Relaxed structures from a DFT study of PH3 adsorbed on Ge(100)-(2×1), with one SH and one H on each dimer, and every SH on the same side of the row

They can include metastable forms and reference structures, such as a clean host or a free molecule. Learned potentials proposed many of the starting structures, and made any amorphous part.

A slab (Ge56H27PS4), relaxed in r2SCAN+rVV10 with the first 32 atoms held:
88
Lattice="11.3135 0 0 0 11.3135 0 0 0 29" pbc="T T F"
H 3.677 0.849 5.008
H 9.332 0.846 5.002
H 4.809 1.98 5.006
H 10.468 1.982 5.001
H 0.847 3.673 5.001
H 6.505 3.678 5.008
H 1.982 4.81 5.002
H 7.637 4.81 5.006
H 3.675 6.502 5
H 9.333 6.506 5.008
H 4.812 7.638 5.001
H 10.465 7.64 5.005
H 0.85 9.334 5.009
H 6.503 9.33 5.001
H 1.98 10.467 5.006
H 7.641 10.466 5
Ge 2.828 0 5.938
Ge 8.485 0 5.938
Ge 0 2.828 5.938
Ge 5.657 2.828 5.938
Ge 2.828 5.657 5.938
Ge 8.485 5.657 5.938
Ge 0 8.485 5.938
Ge 5.657 8.485 5.938
Ge 1.414 1.414 7.353
Ge 7.071 1.414 7.353
Ge 4.243 4.243 7.353
Ge 9.899 4.243 7.353
Ge 1.414 7.071 7.353
Ge 7.071 7.071 7.353
Ge 4.243 9.899 7.353
Ge 9.899 9.899 7.353
Ge 11.291 0.026 8.761
Ge 8.508 2.807 8.757
Ge 2.802 2.851 8.76
Ge 0.021 5.634 8.758
Ge 5.639 5.679 8.762
Ge 2.85 8.466 8.756
Ge 8.463 8.503 8.762
Ge 5.677 11.291 8.756
Ge 4.238 1.411 10.082
Ge 7.078 4.242 10.09
Ge 9.9 7.065 10.09
Ge 1.418 9.904 10.083
Ge 4.243 7.075 10.25
Ge 9.898 1.42 10.256
Ge 1.408 4.243 10.257
Ge 7.068 9.898 10.251
Ge 5.659 2.821 11.439
Ge 0.007 8.484 11.44
Ge 8.502 5.639 11.468
Ge 2.839 11.305 11.455
Ge 8.475 0.006 11.704
Ge 11.305 2.836 11.726
Ge 2.822 5.667 11.704
Ge 5.651 8.49 11.714
Ge 1.495 1.336 12.992
Ge 6.978 1.487 13.002
Ge 4.315 4.164 12.977
Ge 7.15 6.99 12.991
Ge 1.334 7.157 13.002
Ge 9.975 9.826 12.976
Ge 4.168 9.981 13.028
Ge 9.828 4.322 13.062
Ge 6.193 5.108 14.246
Ge 9.009 7.971 14.249
Ge 5.129 0.532 14.288
Ge 3.351 2.31 14.257
Ge 7.953 3.323 14.285
Ge 10.804 6.204 14.295
Ge 2.297 9.012 14.273
Ge 0.519 10.791 14.252
H 5.504 0.177 15.733
H 8.257 2.882 15.723
H 11.262 5.887 15.725
H 2.651 8.637 15.722
H 4.536 6.34 16.013
S 8.36 8.795 16.234
S 11.26 0.216 16.288
S 2.637 2.936 16.286
S 5.619 5.628 16.377
H 3.712 3.724 16.516
H 7.719 7.668 16.609
H 10.579 10.415 16.625
H 10.146 4.07 17.424
P 9.107 5.036 17.425
H 8.338 4.355 18.404
H 9.751 5.881 18.365

A slab (Ge56H27PS4), relaxed in r2SCAN+rVV10 with the first 32 atoms held:
88
Lattice="11.3135 0 0 0 11.3135 0 0 0 29" pbc="T T F"
H 3.677 0.849 5.008
H 9.332 0.846 5.002
H 4.809 1.98 5.006
H 10.468 1.982 5.001
H 0.847 3.673 5.001
H 6.505 3.678 5.008
H 1.982 4.81 5.002
H 7.637 4.81 5.006
H 3.675 6.502 5
H 9.333 6.506 5.008
H 4.812 7.638 5.001
H 10.465 7.64 5.005
H 0.85 9.334 5.009
H 6.503 9.33 5.001
H 1.98 10.467 5.006
H 7.641 10.466 5
Ge 2.828 0 5.938
Ge 8.485 0 5.938
Ge 0 2.828 5.938
Ge 5.657 2.828 5.938
Ge 2.828 5.657 5.938
Ge 8.485 5.657 5.938
Ge 0 8.485 5.938
Ge 5.657 8.485 5.938
Ge 1.414 1.414 7.353
Ge 7.071 1.414 7.353
Ge 4.243 4.243 7.353
Ge 9.899 4.243 7.353
Ge 1.414 7.071 7.353
Ge 7.071 7.071 7.353
Ge 4.243 9.899 7.353
Ge 9.899 9.899 7.353
Ge 11.291 0.026 8.761
Ge 8.508 2.807 8.757
Ge 2.802 2.851 8.76
Ge 0.021 5.635 8.758
Ge 5.638 5.679 8.762
Ge 2.85 8.466 8.756
Ge 8.463 8.504 8.762
Ge 5.677 11.291 8.756
Ge 4.239 1.412 10.08
Ge 7.079 4.242 10.088
Ge 9.9 7.066 10.09
Ge 1.417 9.904 10.083
Ge 9.898 1.421 10.257
Ge 1.408 4.243 10.257
Ge 4.242 7.075 10.25
Ge 7.068 9.898 10.25
Ge 5.66 2.82 11.438
Ge 0.009 8.484 11.442
Ge 8.502 5.641 11.466
Ge 2.839 11.306 11.454
Ge 8.475 0.007 11.704
Ge 11.305 2.837 11.727
Ge 2.821 5.668 11.704
Ge 5.65 8.491 11.713
Ge 1.495 1.337 12.991
Ge 6.979 1.488 13.003
Ge 4.314 4.163 12.973
Ge 7.15 6.992 12.989
Ge 1.331 7.156 13.007
Ge 9.975 9.827 12.976
Ge 4.168 9.982 13.026
Ge 9.828 4.325 13.061
Ge 6.19 5.111 14.242
Ge 9.007 7.973 14.25
Ge 5.128 0.534 14.287
Ge 3.351 2.312 14.256
Ge 7.954 3.326 14.286
Ge 10.801 6.205 14.301
Ge 2.297 9.014 14.272
Ge 0.52 10.792 14.251
H 5.505 0.179 15.731
H 8.267 2.884 15.721
H 11.25 5.887 15.732
H 2.656 8.64 15.722
H 4.513 6.355 15.987
S 8.349 8.805 16.228
S 11.264 0.228 16.284
S 2.642 2.944 16.284
S 5.595 5.646 16.365
H 3.704 3.753 16.497
H 7.683 7.689 16.593
H 10.588 10.428 16.63
P 8.986 5.053 17.438
H 10.099 4.191 17.615
H 8.133 4.284 18.271
H 9.374 5.938 18.477

A slab (Ge56H27PS4), relaxed in r2SCAN+rVV10 with the first 32 atoms held:
88
Lattice="11.3135 0 0 0 11.3135 0 0 0 29" pbc="T T F"
H 3.677 0.849 5.008
H 9.332 0.846 5.002
H 4.809 1.98 5.006
H 10.468 1.982 5.001
H 0.847 3.673 5.001
H 6.505 3.678 5.008
H 1.982 4.81 5.002
H 7.637 4.81 5.006
H 3.675 6.502 5
H 9.333 6.506 5.008
H 4.812 7.638 5.001
H 10.465 7.64 5.005
H 0.85 9.334 5.009
H 6.503 9.33 5.001
H 1.98 10.467 5.006
H 7.641 10.466 5
Ge 2.828 0 5.938
Ge 8.485 0 5.938
Ge 0 2.828 5.938
Ge 5.657 2.828 5.938
Ge 2.828 5.657 5.938
Ge 8.485 5.657 5.938
Ge 0 8.485 5.938
Ge 5.657 8.485 5.938
Ge 1.414 1.414 7.353
Ge 7.071 1.414 7.353
Ge 4.243 4.243 7.353
Ge 9.899 4.243 7.353
Ge 1.414 7.071 7.353
Ge 7.071 7.071 7.353
Ge 4.243 9.899 7.353
Ge 9.899 9.899 7.353
Ge 11.294 0.021 8.762
Ge 2.807 2.847 8.761
Ge 8.508 2.807 8.757
Ge 0.022 5.634 8.757
Ge 5.635 5.681 8.761
Ge 2.849 8.466 8.757
Ge 8.46 8.508 8.759
Ge 5.676 11.293 8.758
Ge 4.242 1.411 10.093
Ge 7.074 4.243 10.084
Ge 9.9 7.071 10.08
Ge 1.421 9.902 10.092
Ge 9.9 1.417 10.253
Ge 1.413 4.24 10.252
Ge 4.239 7.075 10.252
Ge 7.065 9.901 10.252
Ge 5.664 2.827 11.449
Ge 8.497 5.648 11.447
Ge 0.004 8.479 11.442
Ge 2.844 11.302 11.47
Ge 8.477 0.007 11.704
Ge -0.001 2.831 11.717
Ge 2.821 5.661 11.706
Ge 5.646 8.493 11.714
Ge 1.498 1.338 13.003
Ge 6.989 1.489 13.009
Ge 4.318 4.17 12.99
Ge 9.827 4.324 13.02
Ge 7.152 6.999 12.979
Ge 1.327 7.145 13.004
Ge 9.976 9.826 12.978
Ge 4.17 9.973 13.05
Ge 6.213 5.117 14.238
Ge 9.016 7.963 14.239
Ge 5.139 0.536 14.289
Ge 3.358 2.313 14.267
Ge 7.972 3.338 14.27
Ge 10.79 6.184 14.284
Ge 2.285 8.997 14.272
Ge 0.524 10.785 14.253
H 5.545 0.21 15.733
H 8.312 2.993 15.727
H 11.153 5.832 15.733
H 2.601 8.598 15.721
H 5.13 6.735 16.184
S 11.298 0.184 16.307
S 2.681 2.94 16.308
S 8.428 8.731 16.264
S 5.816 5.596 16.412
H 3.698 3.813 16.474
H 7.798 7.594 16.631
H 10.683 10.352 16.662
H 3.797 10.477 17.491
P 4.685 9.377 17.605
H 5.687 10.13 18.27
H 4.095 8.918 18.812
